- L12 Ru3Nb, Gd_Nb center, 1/8 substitution: r2SCAN meta-GGA (remark: doubtful) substitutional energy 1.63 eV
- Sc4FeCoSi2Ge2 (space group Cm): r2SCAN meta-GGA incompressibility 122 GPa
- monoclinic tantalum triselenide (TaSe3) (space group P21/m), Pt_Ta center (site 2 of 2), 1/8 substitution: rev-vdW-DF2 (remark: doubtful: it includes the strain energy of another functional's geometry) substitutional energy 3.13 eV
- tetragonal TiHf2Ge2 (space group P4/mbm): r2SCAN meta-GGA unit cell dimension a 6.908 Å, length of lattice vector c 3.752 Å
- Au8CdCu5Zn2 (space group P-1), middle pair: HSE06 hybrid DFT (remark: doubtful: it includes the strain energy of another functional's geometry) defect pairing energy (negative when pairing is favourable) -0.102 eV
- tetragonal MoW2Nb3(1 1 0) surface (space group P4mm), 9.0 Å thin film: HSE12+SOC DOS within ~0.2 eV of EF 0.605 states/eV per atom
- Ca4Cu (space group Cc), Ag substituting for Cu, 1 in 6: r2SCAN meta-GGA DOS within ~0.4 eV of EF 0.874 states/eV per atom
- CeRuSn (space group C2/m), (001) surface, 14.4 Å film: HSE06 hybrid DFT (remark: doubtful: it includes the strain energy of another functional's geometry) surface energy per unit area 1.16 J m⁻²
- monoclinic Sc3SiSe(0 0 1) surface (space group P21/m), 15.1 Å thin film: DFT (PBEsol) DOS within ~0.2 eV of EF 0.824 states/eV per atom
- Ti2RhPtAg2Al2 (space group P-4m2): DFT (PBEsol) V/N 15.2 Å³/atom
- tetragonal FeRuLaP2(1 0 0) surface (space group I-4m2), 3.9 Å thin film: r2SCAN meta-GGA (remark: doubtful) DOS within ~0.2 eV of EF 0.646 states/eV per atom
- tetragonal Cu6AgIr (space group P4/mmm), Mg_Ag center, 1/4 substitution: r2SCAN meta-GGA unit cell dimension a 3.708 Å, length of lattice vector c 7.325 Å, ⟨dNN⟩ (dopant site, 12-fold coordination) 2.629 Å, relative change in mean atomic volume 0.023 %